Calculated properties

Within HSE06 hybrid DFT, near-interfacial O_i defect in an a-HfO₂/a-InGaZnO₄ stack (a-InGaZnO₄, 1.1 Å from interface 1, neighbours 1 Hf + 1 O + 1 Zn at q = +2, 2 In + 1 Zn at q = -2) (remark: one site in one model; this method missed its lab check) is found to have an isotropic O-17 hyperfine coupling of the atom with the most spin (charge state +1) of -59.8 MHz.
gaseous Fe(C2Me2)(CO)4 (name: (2-butyne)tetracarbonyliron) was studied in ωB97M-V//ωB97X-D3(BJ), where its Fe 3d share of the extra electron's orbital in the fragmented anion equals 51 %, its C 2p share of the extra electron's orbital in the fragmented anion equals 26 %, its O 2p share of the extra electron's orbital in the fragmented anion equals 17 % and its root-mean-square radius of the extra electron's orbital in the fragmented anion equals 1.6 Å.
A Ti atom (in C6H16N2Ti; bonded to 2 N, and to 2 O of the surface) of the adsorbed product of the step O-H* + O-Ti(NEtMe)3* → (O)2Ti(NEtMe)2* + HNEtMe (earlier: Ti(NEtMe)4 binds at O-H and loses NEtMe as HNEtMe) on hydroxylated anatase TiO2(001), with 4.7 terminal OH per nm² (coverage 0.78 per nm²) was studied in r²SCAN ΔSCF on r²SCAN+rVV10 geometries (remark: its lab check passed, but had no case like this; the real surface's full reconstruction is left out; the product may have lower forms; less sure for a transition metal in a compound), where its core-level Ti 2p3/2 binding-energy shift (relative to the substrate's own line) equals -1.68 eV, its initial-state part of the Ti 2p3/2 shift (relative to the substrate's own line) equals -1.86 eV and its final-state (screening) part of the Ti 2p3/2 shift (relative to the substrate's own line) equals 0.18 eV.
Within r²SCAN ΔSCF on r²SCAN+rVV10 geometries, a surface Rh atom (bonded to 9 Rh, and to Si of the adsorbate; 0.1 Å above the adsorbate-free surface's top heavy atom) beside reacted SiHCl3 (split into Cl2Si (on Rh), H (on Rh) and Cl (on Rh)) on bare Rh(111) (coverage 1.01 per nm²) (remark: its lab check passed, but had no case like this; other products may be lower) is found to have a core-level Rh 3d5/2 binding energy (from the Fermi level, calibrated to one measured line) of 306.97 eV, a core-level Rh 3d5/2 binding-energy shift (relative to the substrate's own line) of -0.25 eV, an initial-state part of the Rh 3d5/2 shift (relative to the substrate's own line) of -0.52 eV and a final-state (screening) part of the Rh 3d5/2 shift (relative to the substrate's own line) of 0.27 eV.
Within HSE06 hybrid DFT, Sn_Si-S_Si in diamond cubic Si (charge +1, spin 1/2, about C3v symmetry, nucleus: Si with 4 Si at 2.35 to 2.36 Å, 8.12 Å from the atom with the most spin, mean of 3 alike) (remark: probably depends on the cell's size; the isotropic part lacks core polarization) is found to have an isotropic ²⁹Si hyperfine coupling a of -9.65 MHz and an axial ²⁹Si hyperfine coupling b (A∥ = a + 2b) of -0.23 MHz.
The etch step *Ga + *OH + HCl(g) + H2O(g) → *Ga-Cl + H2O(g) + H2O(g) (HCl turning OH into H2O, with H2O as the proton's relay) on GaAs(110), with one OH on each top Ga and one H on each top As (1.35 nm² cell) was studied in r²SCAN+rVV10 (remark: the saddle covers only a later part of the step; the saddle may be that of another motion; the surface is metastable, as it has a lower form), where its Bader charge of the reacting Ga atom at the transition state equals 1.12 e and its Bader charge of the reacting Cl atom at the transition state equals -0.75 e.
Siᵢ in ordered In₀.₂₅Al₀.₇₅P (space group P4̄3m, cubic) (atomically ordered alloy) was studied in HSE06 hybrid DFT (remark: a lower state may be missing; a charge may not be stable; a further charge may be stable; this method missed its lab check), where its lowest stable charge equals -2 e.
An ordered monolayer of the amine C6H7N (R-NH2 → RNH2*, R = phenyl) on bare RuAl(110) (3.19 molecules per nm², 2 per cell) was studied in optB88-vdW on rev-vdW-DF2 geometries (remark: not checked against measurements; r2SCAN+rVV10's magnetism here may be an artefact; a ring has leant over, and binds through its carbons), where its reaction energy per molecule (from the uncoated surface and the gas, negative if favourable) equals -1.44 eV.
An O atom (in a molecule with no bond to the surface; bonded to C and Hf; O-C 1.39 Å, O-Hf 1.90 Å) of intact adsorbed Hf(OMe)4 on 1 ML H(fcc)/Ru(0001) (surface coverage 0.99 nm⁻²) was studied in r²SCAN ΔSCF on r²SCAN+rVV10 geometries (remark: its lab check passed, but had no case like this; the hole is probably overscreened in this small cell), where its core-level O 1s binding energy (from the Fermi level, calibrated to one measured line) equals 532.32 eV.
Within binary-encounter-Bethe (BEB) theory on G0W0 levels//ωB97X-D3(BJ), gaseous SnCl(OMe) (name: chloro(methoxo)tin) (remark: not checked against measurements) is found to have a total electron-impact ionization cross section at 100 eV of 12.0 Å², a total electron-impact ionization cross section at 200 eV of 9.31 Å², a total electron-impact ionization cross section at 500 eV of 5.36 Å² and a total electron-impact ionization cross section at 1000 eV of 3.22 Å².
Within r2SCAN meta-GGA, an O atom (bonded to 1 In and 2 Ga; 3.38 Å from the defect) at interstitial H (charge -1; as H on metal; nearest metals In at 1.8 Å, Ga at 2.5 Å, Ga at 2.7 Å, Ga at 2.9 Å and Ga at 3.0 Å) in indium gallium oxide (amorphous, 1 In per 5 Ga) (remark: such values missed their lab check; a learned potential made the glass; usually not the lowest form at this charge) is found to have a quadrupole coupling C_Q of ¹⁷O of 5.23 MHz and a field-gradient asymmetry η of 0.75.
Within r2SCAN meta-GGA, V substituting for Si at the Si core of an intrinsic (vacancy-type) Frank partial in SiC (space group P6₃mc, hexagonal) (4H polytype, b = 1/4[0001], line direction ⟨11-20⟩, fault plane (0001), lowest-energy core found, one defect every 12.3 Å along the line) is found to have a distance from V to its nearest atom (in the bulk, charge 0) of 1.96 Å, a Löwdin charge of V (in the bulk, charge 0) of 1.13 e, a Hirshfeld moment of V (in the bulk, charge 0) of 0.92 μB and a relaxation volume (in the bulk, charge 0) of 3.9 Å³.